β-gallia [C2/m], F at an interstitial site, charge -1 by DFT (PBEsol) => fluorine–gallium distance for the 2 closest gallium neighbors 1.96 Å, radial force constant kr between F and each of its 2 nearest Ga neighbours 5.2 eV/Å², dNN(F–O) 2.27 Å, bond-stretching force constant k between F and its nearest O neighbor 6.3 eV/Å², d(F–O) for the 2nd–3rd nearest O atoms 2.34 Å, k_stretch(F–O) for the 2nd–3rd closest O atoms to F 5.6 eV/Å²
the reaction SiH2* → SiH* + H* on Ir(111) by r²SCAN+rVV10//rev-vdW-DF2 (remark: not checked against measurements) => ΔE_rxn (species adsorbed separately) -1.06 eV
bare Co(0001) surface, reaction MoCl5 → MoCl4* + Cl* at a full inhibitor layer of acetylacetone (enol) (bound by Hacac → C5H7O2* + ½ H2; 2.7 per nm²), 1.47 nm² cell, gas at 10 Pa by transition-state theory on optB88-vdW//r²SCAN+rVV10 (remark: not checked against measurements; each molecule is taken to wait as the bound ion; from a constrained structure, not a true saddle; the adsorbed precursor is ionized, so this holds only at about one per cell; the top may be a constrained point on the way into the layer; with estimated vibrations) => Arrhenius activation energy referenced to the adsorbed state at 400 °C 0.75 eV, log10 of the first-order rate constant for reaction of the adsorbed species, in s⁻¹, at 400 °C 6.5, log10 of the gross forward rate per site in s⁻¹ at 400 °C, not corrected for the reverse reaction 4.1
an isolated pair of neutral Ba and Lu atoms, lowest electronic state found, relative to the separate atoms by scalar-relativistic ωB97M-V (remark: not checked against measurements) => E_int at R = 2.6 Å 0.804 eV, E_int at R = 2.8 Å 0.298 eV
atomic F adsorbed on Si0.5Ge0.5(100), with OH on each dimer's Si and H on its Ge, on alternate sides of the row, coverage 0.82 per nm² by ωB97M-V//r²SCAN+rVV10 (remark: not checked against measurements; one random arrangement of the alloy; a bond of the surface opens) => Ead (negative values indicate attraction to the surface) -4.16 eV, binding energy relative to ½ F2 (negative = more stable than ½ F2) -3.35 eV
zinc-blende GaAs [F-43m], B on Ga's site next to a vacancy of Ga, charge -3, Cs symmetry, local vibrational mode: the 2nd highest of 3 by HSE06 at r²SCAN's lattice => harmonic frequency calculated in the 64-atom host supercell with one k-point 492 cm^-1
anatase TiO2 with 1 Ga for Ti and 1 V for Ti in 8 formula units, lowest arrangement found, stress-free, space group P-42m, the ideal anatase cell's axes a ≤ b, single domain at 0 K and fixed strain by DFT (PBEsol) (remark: the same calculation in r2SCAN+rVV10 missed its lab check) => mean zero-frequency dielectric permittivity ε(0) 52.3, εs along a 62.7, b-axis static dielectric constant 62.7, static εr along c 31.5
two H sitting in one O vacancy of amorphous Ga-Zn oxide having Ga:Zn = 1:5, mean over sites by HSE06 (relaxed in HSE06) (remark: a learned potential made the glass; not checked against measurements; the RPA puts such levels lower in energy) => transition level (2+/0) below Ec -0.02 eV, EC − ε(+2/0) after any downhill hop in each charge state 0.01 eV
O dangling bond (backed by one Si) near the interface of SiO2 on Si(001) under 1.5% biaxial compression, 5.4 Å into the amorphous SiO2 from interface 1, Fermi level at the VBM of Si, against H2 molecules by DFT (r2SCAN) (remark: one site in one model; a nearby site is lower; a lower state of another sort isn't counted; not checked against measurements) => formation energy starting from the H-saturated site, charge state q = -1 2.56 eV
non-crystalline In–Ga–Zn oxide with [In]:[Ga]:[Zn] = 4:1:1, O atom (bonded to 4 In; 3.44 Å from the defect) at an O vacancy holding two H (charge 0; as two H on metals; the missing O was bonded to 3 In and 1 Ga; nearest metals In at 2.2 Å, In at 2.2 Å, In at 2.2 Å, Ga at 2.3 Å and In at 3.1 Å) by DFT (r2SCAN) (remark: such values missed their lab check; a learned potential made the glass) => ¹⁷O QCC (C_Q) 2.61 MHz, EFG asymmetry parameter η 0.54
Heusler Pd2HfAl [Fm-3m], r2SCAN structure by LAK (remark: the lattice has imaginary phonons at 295 K in one or more functionals) => ⟨vF⟩ 5.21 ×10⁵ m/s
gas-phase dissociative ionization e⁻ + SiH2(NHtBu)2 → SiH2(NHtBu) + NHtBu⁺ (rearranged) + 2 e⁻ by r²SCAN-D4//ωB97X-D3(BJ) (remark: not checked against measurements) => reaction threshold energy from thermochemistry at 0 K 8.98 eV
cobalt disilicide (CoSi2) [Fm-3m], freestanding 0.38-nm-thick (110)-oriented thin film, 2 atomic layers, 300 K, current along [001] by DFT (r2SCAN) (remark: not checked against measurements) => ballistic conductance normalised to width 3.02 G₀/nm, ballistic Landauer conductance per cross-sectional area G/A 0.623 ×10¹⁵ S/m², ballistic conductance per area normalized to the bulk value 0.786, σ/σ_bulk (same constant τ) 0.402
substitutional N on the O site in amorphous In-Ga-O (In:Ga = 1:5), charge 0, with N bonded to Ga at 1.89 Å, Ga at 1.93 Å, Ga at 1.99 Å by DFT (r2SCAN) (remark: a learned potential made the glass) => Bader charge on that N atom -1.17 e
metallic rhodium (Rh) [Fm-3m], Hf_Rh at the ISF on the (111) plane by PBEsol on r²SCAN geometries (remark: not checked against measurements) => segregation energy at the site closest to the fault plane (negative = bound) -0.195 eV
SiH2I2 adsorbed at the bare (-111) face of monoclinic ZrO2, coverage 0.75 per nm², intact by r²SCAN+rVV10 (remark: partly dissociated, with a bond stretched by over 18%; at best metastable, as a reacted form is lower in r2SCAN+rVV10) => minimum I-Zr distance between adsorbate I and surface Zr 3.01 Å, minimum Si-O distance between adsorbate Si and surface O 1.66 Å, maximum change in I–Si bond length upon adsorption 0.649 Å, maximum change in Si–H bond length upon adsorption -0.009 Å
amorphous SiO2 surface bearing 4.1 OH groups per nm², reaction O-H* + Ru(dmbd)(CO)3 → O-Ru(CO)3(dmbd·H)* (Ru(dmbd)(CO)3 = tricarbonyl(2,3-dimethylbutadiene)ruthenium) at a full inhibitor layer of trimethoxy(propyl)silane (bound by Si(nPr)(OMe)3 + H* → SiC5H13O2* + CH4O; 2.8 per nm²), less one molecule per cell,, 1.45 nm² cell by rev-vdW-DF2//r²SCAN+rVV10 (remark: not checked against measurements; one patch of a glass that a learned potential made; the slab has a lower form) => E(adsorbed products) − E(separated reactants) 0.45 eV
AlN(10-10) with 1 ML NH2 atop surface Al and 1 ML H atop surface N (one per site), band of the N-H stretch of hydrogen-bonded NH bonded to Al and Hf (one mode per cell) at the reacting site after the step N-H* + HfCl4 → N-HfCl3* + HCl, 0.9 nm² cell by HSE06-D3(BJ) (remark: not checked against measurements; the product may have lower forms) => infrared band strength per cell for out-of-plane polarisation 11 km/mol
superlattice of alternating (001) layers of perovskite SrTiO3 and BaTiO3, 2 and 2 cation planes in turn, stress-free, space group Cm, pseudocubic axes a ≤ b, single domain at 0 K and fixed strain by DFT (PBEsol) (remark: the same calculation in r2SCAN+rVV10 missed its lab check; seems to include a switch that may be irreversible; the cell is polar, so this may be a frozen ferroelectric's response; its symmetry isn't settled; omits the quantum motion that keeps real SrTiO3 non-polar) => εr (E ⊥ layers, between ±1 MV/cm) 284, polarization induced by 1 MV/cm (normal to the layers, in the stiffer sense) 5.76 μC/cm², energy density stored at 1 MV/cm (normal to the layers, in the stiffer sense) 2.66 J/cm³, polarization induced by 1 MV/cm (normal to the layers, in the softer sense) 44.33 μC/cm², energy density stored at 1 MV/cm (normal to the layers, in the softer sense) 5.03 J/cm³
gas-phase dissociative electron attachment e⁻ + CH2tBu → Me2C=CH2 + CH3⁻, parent molecule: neopentyl radical by CCSD(T)//ωB97X-D3(BJ) (remark: not checked against measurements) => reaction threshold energy from thermochemistry at 0 K 0.78 eV
isolated Kr⁰–Lu⁰ atom pair, lowest electronic state found, head-on collision, by centre-of-mass energy by scalar-relativistic ωB97M-V (remark: not checked against measurements) => closest-approach distance at 1 eV 2.532 Å, closest-approach distance at 3 eV 2.187 Å, closest-approach distance at 10 eV 1.828 Å, closest-approach distance at 30 eV 1.513 Å, closest-approach distance at 100 eV 1.188 Å, closest-approach distance at 300 eV 0.924 Å
NiAs-type nickel bismuthide, r2SCAN structure by DFT (r2SCAN) => ⟨vF⟩ 7.59 ×10⁵ m/s
gas-phase dissociative electron attachment e⁻ + AuCl(PMe3) → Au(PMe3) + Cl⁻ by B2GP-PLYP-D3(BJ)//ωB97X-D3(BJ) (remark: not checked against measurements) => reaction threshold energy from thermochemistry at 0 K 1.15 eV
the reaction CH2CH* → CH2C* + H* on Ni/Si-terminated NiSi(111) by harmonic transition-state theory on rev-vdW-DF2 (remark: this method missed its lab check on barriers) => log10 of the forward rate constant in s⁻¹ at 200 °C -6.2, log10 of the forward rate constant in s⁻¹ at 300 °C -2.7, log10 of the forward rate constant in s⁻¹ at 400 °C -0.3, log10 of the reverse rate coefficient in s⁻¹ per surface site at 300 °C, for unit coverages of the reacting species 0.0